Computed values

a-HfO2 slab with 6.7 surface OH per nm², reaction Hf(NEtMe)4 → HfC12H32N4(H)* (in which the surface's O-H bond parts, with what it took from the surface in brackets; Hf(NEtMe)4 = tetrakis(ethylmethylamido)hafnium) at a full inhibitor layer of bis(dimethylamino)dimethylsilane (bound by SiMe2(NMe2)2 + H* → SiC4H12N* + C2H7N; 1.7 per nm²), less one molecule per cell,, 1.19 nm² cell | r2SCAN+rVV10 (remark: one patch of a glass that a learned potential made) | d_TS(N–H), reacting atoms: 1.30 Å | d_TS(O–H), reacting atoms: 1.21 Å | d_TS(Hf–O), reacting atoms: 4.20 Å